Computed values

r2SCAN gives the 99Ru Mössbauer spectrum of Y4Ru2Au (R-3m) a δ$_{IS}$ (Ru, rel. to Ru metal) of 0.16 mm/s, a quadrupole coupling eQV_zz at the Ru site of 0.03 mm/s, an electric field gradient (EFG) V$_{zz}$ at ruthenium nuclei of 0.42 ×10²¹ V/m² and a Ru-site field-gradient asymmetry parameter of 0.00.
r2SCAN gives the 99Ru Mössbauer spectrum of Y5RuRh2 (Pbam) a δ$_{IS}$ (Ru, rel. to Ru metal) of 0.37 mm/s, a quadrupole coupling eQV_zz at the Ru site of -0.79 mm/s, an electric field gradient (EFG) V$_{zz}$ at ruthenium nuclei of -10.1 ×10²¹ V/m² and a Ru-site field-gradient asymmetry parameter of 0.37.
r2SCAN predicts that the Mössbauer signal from 99Ru nuclei in MgNbRuIn (F$\bar{4}$3m, no. 216) has a δ$_{IS}$ (Ru, rel. to Ru metal) of -0.26 mm/s and a quadrupole coupling eQV_zz at the Ru site of 0.00 mm/s.
r2SCAN gives the Mössbauer signal from 99Ru nuclei in Ca$_2$RuAl$_3$ (R$\bar{3}$m, no. 166) a δ$_{IS}$ (Ru, rel. to Ru metal) of -0.37 mm/s, a quadrupole coupling eQV_zz at the Ru site of 0.04 mm/s, an electric field gradient (EFG) V$_{zz}$ at ruthenium nuclei of 0.47 ×10²¹ V/m² and a Ru-site field-gradient asymmetry parameter of 0.00.
r2SCAN gives the Mössbauer signal from 99Ru nuclei in WMnRuGa (F$\bar{4}$3m, no. 216) a δ$_{IS}$ (Ru, rel. to Ru metal) of -0.19 mm/s and a quadrupole coupling eQV_zz at the Ru site of 0.00 mm/s.
r2SCAN gives the Mössbauer signal from 99Ru nuclei in Ba$_2$RuN$_3$ (Cmce, no. 64) a δ$_{IS}$ (Ru, rel. to Ru metal) of 0.19 mm/s, a quadrupole coupling eQV_zz at the Ru site of -0.46 mm/s, an electric field gradient (EFG) V$_{zz}$ at ruthenium nuclei of -5.88 ×10²¹ V/m² and a Ru-site field-gradient asymmetry parameter of 0.80.
r2SCAN gives the 99Ru Mössbauer spectrum of KLa2RuO6 (P21/c) a δ$_{IS}$ (Ru, rel. to Ru metal) of 0.05 mm/s, a quadrupole coupling eQV_zz at the Ru site of -0.27 mm/s, an electric field gradient (EFG) V$_{zz}$ at ruthenium nuclei of -3.54 ×10²¹ V/m² and a Ru-site field-gradient asymmetry parameter of 0.36.
r2SCAN predicts that the Mössbauer signal from 99Ru nuclei in BiRuO$_4$ (Pc, no. 7) has a δ$_{IS}$ (Ru, rel. to Ru metal) of -0.05 mm/s, a quadrupole coupling eQV_zz at the Ru site of -0.87 mm/s, an electric field gradient (EFG) V$_{zz}$ at ruthenium nuclei of -11.2 ×10²¹ V/m² and a Ru-site field-gradient asymmetry parameter of 0.04.